First-principles data

- Ba3GaO5 (space group I4/mcm): HSE06 density of states within about 0.4 eV of the Fermi energy 0.740 states/eV per atom